Computed values

* CaMgHf2O6(100) surface (space group P42/nmc): r²SCAN (remark: perhaps lowered by a distortion) surface energy 1.93 J/m²
* Sc6(CN2)3N4 (space group R-3m): r²SCAN formation energy -1.32 eV per atom